- amorphous InGaZnO₄, O atom (bonded to 2 In and 1 Zn at 1.92 to 2.11 Å), defect-free, quenched sample 1: HSE06 on r²SCAN geometries (remark: such values missed their lab check; a learned potential made the glass) quadrupole coupling C_Q of ¹⁷O 3.56 MHz